Crystal; Method; Remark; Result
Tm₂O₂S (0001) (P3̄m1) on a Cs₂PtCl₆ (111) (Fm3̄m) substrate; r2SCAN+rVV10 with HSE06 band edges; 4f levels left out; "valence band offset of Tm₂O₂S with respect to Cs₂PtCl₆ 2.10 eV; conduction band offset of Tm₂O₂S with respect to Cs₂PtCl₆ 3.08 eV"
1L-HfSSe/1L-ZrSSe; r2SCAN+rVV10 with HSE06 band edges; this method failed a lab check: barrier for holes; valence band offset of ZrSSe with respect to HfSSe -0.117 eV
Si/Si0.03125Ge0.96875 on Si0.25Ge0.75(001); HSE06 with spin–orbit coupling; -; "conduction band offset of Si₀.₀₃₁₂₅Ge₀.₉₆₈₇₅ with respect to Si 0.733 eV; valence band offset of Si with respect to Si₀.₀₃₁₂₅Ge₀.₉₆₈₇₅ -0.621 eV; theoretical band gap of Si 0.627 eV; theoretical band gap of Si₀.₀₃₁₂₅Ge₀.₉₆₈₇₅ 0.739 eV"
CoSi (100) (P2₁3) grown on KCl (100) (Fm3̄m), fit 2; r2SCAN+rVV10; -; "shortest interatomic distance across the interface 2.48 Å; interface dipole Δ 1.47 eV"